Simulation summary

[r²SCAN] Rb2LiTcO4 in I-4: energy of formation = -1.76 eV per atom
[PBEsol] monoclinic Lu4Te3SeS3 in C2, No. 5: energy of formation = -1.60 eV per atom
[rev-vdW-DF2] monoclinic ordered MoS1.2Se0.8 in Cm, No. 8 (remark: doubtful: it includes the strain energy of another functional's geometry): energy of formation = -0.89 eV per atom
[vdW-DF-C09] AgCuIn2Bi2 in F222: energy of formation = 0.09 eV per atom
[PET-OMat-S (machine-learned potential)] Zn7S3Te4 in Imm2: energy of formation = -0.57 eV per atom
[HSE06] cubic Li6PO5Cl in F-43m, No. 216: energy of formation = -2.31 eV per atom
[r²SCAN] tetragonal V2NiSi2 in P4/mbm, No. 127: energy of formation = -0.46 eV per atom
[HSE06] Zr6AuAg in Pm-3: energy of formation = -0.16 eV per atom
[r²SCAN] cubic NbCo2Zn in Fm-3m, No. 225: energy of formation = -0.15 eV per atom
[optB88-vdW] orthorhombic La2RuGe in Amm2, No. 38: energy of formation = -0.58 eV per atom
[r2SCAN+SOC] cubic Ta2TiIr in Fm-3m, No. 225: energy of formation = -0.40 eV per atom
[LDA] rhombohedral KAuCl2 in R-3m, No. 166: energy of formation = -1.12 eV per atom
[PBEsol] cubic CuCoP in F-43m, No. 216: energy of formation = -0.27 eV per atom
[r2SCAN+SOC] Mg5Ag3 in Cmmm (remark: doubtful: it includes the strain energy of another functional's geometry): energy of formation = -0.16 eV per atom
[HSE06] tetragonal TiAuSi2 in P4/mmm, No. 123: energy of formation = -0.19 eV per atom
[PET-OMAD-S (machine-learned potential)] CdHgSTe in Pmm2: energy of formation = -0.33 eV per atom